Q: What does r2SCAN+D3(BJ) give for AuS2Cl (space group C2221) (+1% uniaxial strain along [100], other dimensions held)?
A: The energy at which optical absorption first reaches 10 per micrometre is 1.503 eV, the R(589 nm) is 46.49 %, the n at 589 nm is 3.482, the extinction coefficient at 589 nm is 2.437, the n at 193 nm is 1.986 and the extinction coefficient at 193 nm is 1.255.

Task: estimate the optPBE-vdW result for ZrRu$_{2}$Si$_{3}$ (zirconium ruthenium silicide) (space group I4/mmm).
Answer: ΔH$_{f}$ -0.48 eV atom⁻¹

Task: estimate the r2SCAN meta-GGA result for LaYNi$_{2}$Ge$_{4}$ (lanthanum yttrium nickel germanide) (space group Amm2) ((001) plane strained biaxially by +1.5%).
Answer: N(E) within ~0.2 eV of E$_{F}$ 0.433 states/eV per atom, ΔE vs. the undeformed cell 3.410 meV per atom and average in-plane stress (tensile positive) 2.049 GPa

Task: estimate the HISS result for intermetallic AlAg (space group Pmma).
Answer: N(E) within ~0.2 eV of E$_{F}$ 0.154 states/eV per atom